Calculations on gaseous MoO2Cl(OMe) (name: chloro(methoxo)dioxomolybdenum) with ωB97X-D3(BJ) yield a largest O-Mo-O angle of 110 degrees.